First-principles data

Task: estimate the PBEsol result for HfSnSi<sub>2</sub>O<sub>8</sub> (space group I-4m2, tetragonal).
Answer: formation energy -2.7 eV per atom

Q: What does SevenNet-0 (machine-learned potential) give for Ca2NF (space group P-3m1)?
A: The formation energy is -2.0 eV per atom.

Q: What does PBEsol give for Pb4SSe2Te (space group Pmmm)?
A: The formation energy is -0.5 eV per atom.

Task: estimate the LDA result for PdNiGe (space group P63/mmc).
Answer: formation energy -0.2 eV per atom

Task: estimate the r2SCAN result for YAl3In2N6 (space group P3m1).
Answer: formation energy -0.8 eV per atom

Q: What does PBEsol give for Zr<sub>4</sub>Nb<sub>2</sub>C<sub>3</sub>N<sub>3</sub> (space group P-3m1, trigonal)?
A: The formation energy is -1.3 eV per atom.

Q: What does PBEsol give for TaWCSi (space group R3m, rhombohedral) (remark: doubtful: it includes the strain energy of another functional's geometry)?
A: The formation energy is -0.2 eV per atom.

Q: What does MACE-MPA-0 (machine-learned potential) give for PbSnSSe (space group Amm2) (remark: doubtful: it includes the strain energy of another functional's geometry)?
A: The formation energy is -0.4 eV per atom.

Q: What does rev-vdW-DF2 give for LaCuPb (space group P63/mmc) (remark: doubtful: it includes the strain energy of another functional's geometry)?
A: The formation energy is -0.4 eV per atom.

Task: estimate the rSCAN result for HfSn<sub>2</sub>PtSe<sub>8</sub> (space group C2/m, monoclinic) (remark: doubtful: it includes the strain energy of another functional's geometry).
Answer: formation energy -0.7 eV per atom

Q: What does PBEsol give for CoIrNi<sub>2</sub>Si<sub>4</sub> (space group Pm, monoclinic)?
A: The formation energy is -0.6 eV per atom.

Task: estimate the r2SCAN result for Sr<sub>2</sub>TiNbO<sub>6</sub> (space group P4/mmm, tetragonal).
Answer: formation energy -3.3 eV per atom

Q: What does PBE give for Fe<sub>2</sub>PtNi (space group Cmmm, orthorhombic)?
A: The formation energy is -0.1 eV per atom.

Task: estimate the PBE result for TiVGe<sub>2</sub> (space group Pmmm, orthorhombic).
Answer: formation energy -0.3 eV per atom

Q: What does PET-MAD-S 1.6 (machine-learned potential) give for C15 HfZn2 (space group Fd-3m)?
A: The formation energy is -0.3 eV per atom.

Task: estimate the PBE result for InB<sub>3</sub>N<sub>4</sub> (space group Imm2, orthorhombic) (remark: doubtful: it includes the strain energy of another functional's geometry).
Answer: formation energy -0.2 eV per atom

Task: estimate the r2SCAN result for Mg3CdZn2S6 (space group Pm).
Answer: formation energy -1.3 eV per atom

In experiments on TiS (P63/mmc), the formation enthalpy is -271.96 kJ/mol (NiAs type, 298 K).
Q: What does PBE give for TiS (space group P63/mmc)?
A: The formation energy is -1.4 eV per atom.

As measured, TiFeO3 (ilmenite, R-3) has a formation enthalpy of -1233.3 kJ/mol (298 K).
Q: What does PBE give for TiFeO<sub>3</sub> (space group Cmcm, orthorhombic)?
A: The formation energy is -2.1 eV per atom.

Task: estimate the BLYP result for Sn<sub>2</sub>GeSi (space group P-4m2, tetragonal).
Answer: formation energy 0.1 eV per atom

Q: What does PBEsol give for La<sub>3</sub>Ir<sub>2</sub> (space group R-3, rhombohedral)?
A: The formation energy is -0.6 eV per atom.

Task: estimate the PET-MAD-S 1.6 (machine-learned potential) result for a two-dimensional structure of SnSc<sub>2</sub>Te<sub>4</sub>.
Answer: formation energy -1.1 eV per atom

Task: estimate the LDA result for NiCuIn<sub>2</sub> (space group P2/m, monoclinic).
Answer: formation energy -0.1 eV per atom

Q: What does PBEsol give for HfNbGe4 (space group F222)?
A: The formation energy is -0.5 eV per atom.